First-principles data

## Mg3Hg12RuSe16 in Cm, monoclinic
r2SCAN+rVV10 results
volume per atom: 27.7 Å3/atom

## Ba3SrSn2O6 in P-3m1, trigonal
r2SCAN meta-GGA results
total magnetic moment per atom: 0.00 μ_B/atom

## Pd7In3 in C2/m
r2SCAN meta-GGA results
enthalpy of formation: -0.54 eV per atom

## 2H-zinc sulphide, (10-10)-oriented surface
r2SCAN+rVV10 results
CBM depth below vacuum (semi-local functional): 3.57 eV
ionisation energy I at the semilocal level: 6.35 eV
experiment: ZnS (phase not stated): ionisation energy 7.5 eV; ZnS (zincblende, F-43m): electron affinity 3.9 eV

## TlAl31N32 in P-43m, cubic
r2SCAN meta-GGA results
shear modulus μ: 127 GPa
Young's modulus: 317 GPa

## LuSc7Cr8Te8O48 in P-1, triclinic
r2SCAN+U results
total magnetic moment per atom: 0.00 μ_B/atom

## AgBi5Nb4O18 in Cm, monoclinic
DD-r2SCANH with spin-orbit coupling results
computed band gap: 3.68 eV

## Sr2RhZn in Pnma, orthorhombic, (101)-oriented surface, slab: large
r2SCAN meta-GGA results
r2SCAN-calculated oxygen adsorption energy ΔE_O: -2.18 eV
DFT-r2SCAN CO adsorption energy: -2.15 eV
ΔE(O*) − ΔE(CO*) computed with r2SCAN: -0.028 eV

## PdGa2 in Fm-3m, cubic
r2SCAN meta-GGA results
remark: with most of the surface rearranged
particle elongation (Gibbs–Wulff construction): 1
equilibrium morphology flatness: 1
⟨γ⟩_Wulff: 1.00 J m⁻²
formation energy at a particle size of 5 nm: -0.304 eV per atom
sphericity Ψ of the equilibrium particle shape: 0.98
{100} Wulff area fraction: 0.0 %

## Ag2PbGeS4 in Ama2, orthorhombic, (100)-oriented surface
r2SCAN meta-GGA results
VBM depth below vacuum: 5.08 eV

## Ta5Mo4Co in P4/mmm, tetragonal
r2SCAN meta-GGA results
shear modulus μ: 78 GPa
Young's modulus: 211 GPa

## RbPaO3 in Pm-3m, cubic, ion: Cu, by: interstitial, directions: 1
a search for hops corrected in HSE06 (with a learned potential, which alone relaxed some or all structures) results
lowest barrier to long-range interstitial Cu migration with the HSE06 hybrid functional: 1.48 eV

## Ni2TiAl in Fm-3m, (211) surface, no spin
r2SCAN meta-GGA results
workfunction: 4.01 eV

## Mg3Cr8SbF48 in P-1, triclinic
r2SCAN+U+rVV10 results
bulk elastic modulus: 24 GPa

## AuSn3Se2 in P-3m1, trigonal
r2SCAN+rVV10 results
shear modulus μ: 22 GPa
Young's modulus: 59 GPa

## NaLiTe in Pnma, orthorhombic
r2SCAN+rVV10 results
density: 3.62 g/cm³
formation energy with respect to competing phases: -25 meV per atom
atomisation energy per atom: 2.92 eV per atom

## titanium arsenide in P63/mmc, hexagonal, (10-12)-oriented surface
r2SCAN meta-GGA results
surface energy: 1.37 J m⁻²

## Ag4In3(AsSe6O24)(SeO4)2 in C2/m, monoclinic
r2SCANh results
total magnetic moment per atom: 0.00 μ_B/atom

## Ca5Ge3 in I4/mcm, tetragonal
r2SCAN meta-GGA results
density: 3.18 g/cm³
formation energy with respect to competing phases: 2 meV per atom
atomisation energy per atom: 3.49 eV per atom
DOS at E_F: 0.21 per eV per atom
experiment: density 3.16 g/cm³ (Cr5B3 type, single crystal, X-ray density)

## SrInSnH in P3m1
r2SCAN+rVV10 results
volume per atom: 24.3 Å3/atom

## Tb2PtAl4Si2 in I4/mmm, tetragonal
r2SCAN meta-GGA results
shear modulus μ: 65 GPa
Young's modulus: 161 GPa

## Cu2ZrTe3 in C2/m, monoclinic
DFT (PBEsol) results
enthalpy of formation: -0.50 eV per atom

## Hf15VO32 in Im-3m
r2SCAN meta-GGA results
density: 10.62 g/cm³
formation energy with respect to competing phases: 107 meV per atom

## sodium cuprate(III) in C2/m, monoclinic
HSEsol results
total magnetic moment per atom: 0.00 μ_B/atom

## Ca6HfO8 in Fm-3m
the study of doping limits (r2SCAN, against HSE06's band edges) results
upper limit of the Fermi level under n-type doping, measured down from the CBM: 0.26 eV
Fermi-level limit for hole doping, measured upward from the top of the valence band: 1.94 eV
lesser of the p-type doping limit above E_V and the n-type doping limit below E_C: 0.26 eV

## VMo31O48 in R3, rhombohedral
r2SCAN+U results
shear modulus μ: 59 GPa
Young's modulus: 161 GPa

## Sc8CoCu2 in C2/m, monoclinic
r2SCAN meta-GGA results
enthalpy of formation: -0.16 eV per atom

## LiBiO2 in Ibam, orthorhombic
HSE06 hybrid DFT results
computed smallest valence-to-conduction band separation at the same k-point: 3.17 eV

## LaAu3Zn2 in P6/mmm, hexagonal
r2SCAN meta-GGA results
total magnetic moment per atom: 0.00 μ_B/atom

## LaCu2O4 in C2/c, monoclinic
r2SCAN meta-GGA results
remark: the magnetic order is undecided
total magnetic moment per atom: 0.00 μ_B/atom

## Li4MgSb2 in R3m, rhombohedral
r2SCAN+rVV10 results
total magnetic moment per atom: 0.00 μ_B/atom

## K4OI2 in I4/mmm, tetragonal, (001)-oriented surface
r2SCAN meta-GGA results
surface energy: 0.09 J m⁻²